Y2IrGa3 in P63/mmc by r2SCAN => resistivity times mean free path along worst axis 49.5 ×10⁻¹⁶ Ω m², spin polarisation of current -1 %
CaPd2Si3 in C2/m by r2SCAN => width of hyperbolic range 0.00 eV, mean interband ε2 from 800 to 2500 nm 40
MgHfZr in P4/nmm by r2SCAN => field gradient Vzz (Mg) -0.17 ×10²¹ V/m², field gradient's asymmetry (Mg) 0.00, quadrupole coupling size (Mg) 0.802 MHz, highest NQR line (Mg) 0.241 MHz, field gradient Vzz (Hf) 0.58 ×10²¹ V/m², field gradient's asymmetry (Hf) 0.00
RbPuO(AsO4) in C2/c by HSE06 => theoretical least direct gap 2.74 eV